Simulation summary

Formula & Space group & System & Theory & Result \\
\hline
α-aluminum oxide & R$\bar{3}$c, no. 167 & magnesium atom occupying an aluminum lattice site next to a silicon atom occupying an aluminum lattice site, +1 charge state, S = 1/2, symmetry close to C1 & r²SCAN on HSE06 geometries & net spin on all the Al atoms -0.02 electrons; net spin on all the Mg atoms 0.00 electrons; net spin on all the O atoms 1.02 electrons; net spin on all the Si atoms 0.00 electrons \\
2H-aluminum nitride & - & calcium atom occupying an aluminum lattice site next to a titanium atom occupying an aluminum lattice site, +1 charge state, S = 1/2, symmetry close to C1 & r²SCAN on HSE06 geometries & net spin on all the Al atoms -0.01 electrons; net spin on all the Ca atoms 0.05 electrons; net spin on all the N atoms 0.96 electrons; net spin on all the Ti atoms 0.00 electrons \\